r²SCAN+D4 run on cubic antimony trioxide (Sb2O3) (space group Fd-3m, No. 227) finished: E_form = -1.50 eV atom⁻¹; vs experimental value: formation enthalpy = -344.3 kcal/mol for Sb4O6 (senarmontite, 298 K)
MACE-MPA-0+D3(BJ) (machine-learned potential) run on monoclinic CdSnGe2O7 (space group C2, No. 5) finished: E_form = -1.78 eV atom⁻¹
MACE-MPA-0 (machine-learned potential) run on orthorhombic zirconium monosilicide (ZrSi) (space group Cmmm, No. 65) finished: E_form = -0.57 eV atom⁻¹; vs experimental value: ZrSi (phase not stated): formation enthalpy = -159 kJ/mol
PBE run on tetragonal ScLiC2 (space group P4/nmm, No. 129) finished: E_form = -0.35 eV atom⁻¹
PBEsol run on Li2AuAgCd4 (space group R3m) finished: E_form = -0.24 eV atom⁻¹
PBE run on tetragonal Lu2PN (space group P4/mmm, No. 123) finished: E_form = -1.33 eV atom⁻¹
LAK run on monoclinic HfTi3Si4 (space group Pm, No. 6) (remark: doubtful: it includes the strain energy of another functional's geometry) finished: E_form = -0.71 eV atom⁻¹
MACE-MPA-0 (machine-learned potential) run on CoNiSi2Sb2 (space group R3m) finished: E_form = -0.07 eV atom⁻¹
PBE+U run on HoEu2Co8Al (space group P63/mmc) finished: E_form = -0.01 eV atom⁻¹
PBEsol run on orthorhombic YGa3N4 (space group Pmmm, No. 47) finished: E_form = -0.49 eV atom⁻¹
optB88-vdW run on cubic LiMgAuSn (space group F-43m, No. 216) finished: E_form = -0.40 eV atom⁻¹
vdW-DF2 run on ScIn2AlO6 (space group R3) (remark: doubtful: it includes the strain energy of another functional's geometry) finished: E_form = -2.62 eV atom⁻¹